Computed values

## reaction C6H6* → cyclo[CCHCHCHCHCH]* + H* on Si-terminated tetragonal WSi2(112) precovered with 14.5 Si per nm², 1.24 nm² cell
harmonic transition-state theory on RPBE//rev-vdW-DF2 results
remark: the search may have missed a lower arrangement of the layer
log10 of the reaction probability per gas-surface collision at 300 °C: -11.1

## the reaction Rh(acac)(cod)* → Rh(cod)* + acac* on Rh(111) precovered with 11.4 Al per nm², 1.57 nm² cell, acac: acetylacetonate, cod: 1,5-cyclooctadiene
harmonic transition-state theory on r2SCAN+rVV10//rev-vdW-DF2 results
remark: the same calculation in rev-vdW-DF2 missed its lab check on clean surfaces' barriers; the layer has a lower arrangement that the search missed; the search may have missed a lower arrangement of the layer; the slab's lower magnetic state isn't used; may be too fast, as any rise to the separated fragments isn't counted
log10 of the reaction probability per gas-surface collision at 300 °C: 0.0

## CH3OH* → CH3O* + H* on Cp-precovered Mo(321) (2.4 Cp/nm²), 1.67 nm² cell
harmonic transition-state theory on rev-vdW-DF2 results
remark: this method missed its lab check on clean surfaces' barriers; the layer has a lower arrangement that the search missed; any barrier to entering the layer is left out
decadic logarithm of the reactive sticking coefficient at 300 °C in the absence of blocking by the layer: -0.1

## HCOOH* decomposition to COOH* and H* on the (0001) face of ruthenium carrying 2.5 acetylacetonate groups per square nanometer, 1.59 nm² cell, acac: acetylacetonate
harmonic transition-state theory on rev-vdW-DF2 results
remark: this method missed its lab check on clean surfaces' barriers; any barrier to entering the layer is left out; the saddle is mainly another motion than the bond's breaking
decadic logarithm of the reactive sticking coefficient at 300 °C in the absence of blocking by the layer: -0.8

## H2O2* → 2 OH* on PF3-precovered Ir(111) (2.9 PF3/nm²), 1.03 nm² cell
harmonic transition-state theory on rev-vdW-DF2 results
remark: this method missed its lab check on clean surfaces' barriers; any barrier to entering the layer is left out
decadic logarithm of the reactive sticking coefficient at 300 °C in the absence of blocking by the layer: 0.0

## elementary step SiH3Cl* → SiH2Cl* + H* on NbSi2(10-12) (Si termination) with CH3 pre-adsorbed at 7.8 per nm², 1.53 nm² cell
harmonic transition-state theory on optB88-vdW//rev-vdW-DF2 results
remark: the same calculation in rev-vdW-DF2 missed its lab check on clean surfaces' barriers; the surface itself rearranges; the layer rearranges into a higher form than its reference, and a lower one may exist; may include a further rebuilding of the surface; any barrier to entering the layer is left out
decadic logarithm of the reactive sticking coefficient at 300 °C in the absence of blocking by the layer: -3.2